According to r²SCAN with hybrid band edges, amorphous Zn0.8La0.2O1.1 on GaN (remark: a learned potential made the glass; this method failed a lab check: barrier for electrons) has a conduction-band offset (Zn0.8La0.2O1.1 minus GaN) of 0.23 eV.